According to rev-vdW-DF2, SiMe3(OMe) adsorbed on bare NiAl(110) (molecular adsorbate, areal density 1.08 nm⁻²) has a shortest O_ads–Al_surf bond distance of 2.12 angstrom.
According to transition-state theory on ωB97M-V//PBE0-D3(BJ), the gas-phase reaction Li(OtBu) → Li(OH) + Me2C=CH2 (remark: not checked against measurements) has a log10(k∞/s⁻¹) at 200 °C of -13.3, a log10(k∞/s⁻¹) at 300 °C of -8.5 and a log10(k∞/s⁻¹) at 400 °C of -5.1.
At the collision theory for hard spheres 5 Å across level, the gas-phase reaction CH3CH2SH + Si(O)(OSiH3)3 → CH3CHSH + Si(OH)(OSiH3)3 (second reactant: a molecular model of a non-bridging oxygen, which is an Si-O radical; surface modeled: silica) (remark: not checked against measurements; no saddle was found, and the real rate may be far lower; a second search found a slower path, over a saddle) shows a log10 of an upper bound on the high-pressure-limit rate coefficient in cm³ molecule⁻¹ s⁻¹ at 100 °C of -9.5, a log10 of an upper bound on the high-pressure-limit rate coefficient in cm³ molecule⁻¹ s⁻¹ at 200 °C of -9.4, a log10 of an upper bound on the high-pressure-limit rate coefficient in cm³ molecule⁻¹ s⁻¹ at 300 °C of -9.4 and a log10 of an upper bound on the high-pressure-limit rate coefficient in cm³ molecule⁻¹ s⁻¹ at 400 °C of -9.4.
According to rev-vdW-DF2//r2SCAN+rVV10, the removal of one surface atom as HfF4(g) on hydroxylated m-HfO$_{2}$(001) [7.6 bridging OH nm⁻², 7.6 OH nm⁻² → F] (periodic surface cell, 1.05 nm² in area) (remark: not checked against measurements; an upper bound) has a minimum removal energy over the sites sampled, any ligands coming from the surface of 5.68 eV.
At the r2SCAN+SOC + Boltzmann transport with a constant mean free path level, Pb$_{5}$Ba$_{3}$ (Cmcm) (r2SCAN cell and atomic positions, with c > a > b) (remark: not checked against measurements) shows a three-axis average of the transverse orbital MR at a field-mean free path product of 100 T nm of 3.0 %, a three-axis average of the transverse orbital MR at a field-mean free path product of 1000 T nm of 92 %, a relative resistivity change from orbital motion in a longitudinal magnetic field, averaged over three axes at Bℓ = 100 T nm of 1.2 % and a relative resistivity change from orbital motion in a longitudinal magnetic field, averaged over three axes at Bℓ = 1000 T nm of 25 %.
According to ωB97M-V//ωB97X-D3(BJ), the Ge(NH$_{2}$)⁺ + F dissociation pathway of isolated GeF(NH$_{2}$)⁺ (remark: not checked against measurements) has an energy change on dissociation at 0 K of 2.65 eV.
According to DFT (r2SCAN), an O vacancy (charge +1; the missing O was bonded to 1 Ga and 2 Zn; nearest metals Ga at 1.8 Å, Zn at 2.0 Å, Zn at 2.3 Å, Zn at 3.1 Å and Zn at 3.1 Å) in amorphous 1:1:4 indium-gallium-zinc oxide (remark: not checked against measurements; a learned potential made the glass; this form is never the stable one in HSE06) has an rms width of the whole ESR spectrum from In, Ga and H hyperfine coupling of 79.4 mT, a standard deviation σ of the entire In, Ga and H hyperfine pattern in ESR after removing the nucleus with the largest contribution of 14.3 mT and a spin PR (fraction of the ~160-atom supercell) of 0.045.
According to rev-vdW-DF2, (3-aminopropyl)triethoxysilane adsorbed on Ru(0001), with a quarter layer of O in hcp hollows (2×2) (molecular adsorbate, areal density 0.57 nm⁻²) has a shortest N_ads–Ru_surf bond distance of 2.25 angstrom.
According to r2SCAN+rVV10, fluorinated rutile SnO2(110), with 4.7 terminal F and 4.7 bridging F per nm², after adsorbing 3.1 HF per nm² (1.29 nm² cell) (remark: a rebuilt layer, which a real surface needn't reach; sensitive to the slab's thickness) has a vacuum level offset between the modified and unmodified surfaces (modified minus unmodified), referenced to the bulk-like region of the slab of -0.07 eV.
At the r2SCAN-D4//ωB97X-D3(BJ) level, the gas-phase dissociative electron attachment e⁻ + MoCpF2 → MoCpF + F⁻ (remark: not checked against measurements; a ground state's spin is unsure) shows a thermodynamic energy threshold E$_{thr}$ at 0 K of 1.66 eV.
At the HSE06 on r2SCAN geometries level, an O atom (bonded to 2 Ga and 1 Zn; 2.86 Å from the defect) at interstitial H (charge +1; as a hydroxyl; nearest metals Ga at 2.4 Å, Ga at 2.5 Å, Ga at 2.5 Å, Zn at 2.6 Å and Zn at 2.7 Å) in amorphous gallium-zinc oxide (1:1 Ga:Zn) (remark: such values missed their lab check; a learned potential made the glass) shows a ¹⁷O QCC (C_Q) of 5.74 MHz.
According to rev-vdW-DF2, CCHCHCC(C)O adsorbed on the Ir (211) facet has a Bader charge on the adsorbate (net) of -0.89 e, a ΔΦ$_{ads}$ at an area of 1.09 nm² per adsorbate of -0.12 eV and a maximum harmonic vibrational wavenumber of the adsorbate of 3113 cm⁻¹.